Compound, Space group, Functional, Remark, Enthalpy of formation [eV atom⁻¹]
AuS2Br, No. 20, PBEsol, doubtful: it includes the strain energy of another functional's geometry, -0.1
ScLiO2, R-3m, HSE06, -, -3.0
Co2Ni2AsP, Imma, PBEsol, -, -0.4
GaSbNP, No. 156, PET-OMAD-S (machine-learned potential), -, 0.1
In4Te3N, Pm-3m, MS-B86bl, -, 0.4
Mg2ScPt3, P4/mmm, vdW-DF-cx, -, -1.0
CsRb2InBr3Cl, No. 6, SCAN+rVV10, -, -1.8
HfTi5Mo2Ga4, C2/m, PBEsol, -, -0.4
SrZrV2O8, No. 164, PBEsol, -, -2.9
In2AlNAs2, No. 119, HSE06, -, -0.2
Sr2Li2MgO2Se2, I4/mmm, PBEsol, -, -2.1
Na3AuTe2, No. 167, r2SCAN, -, -0.9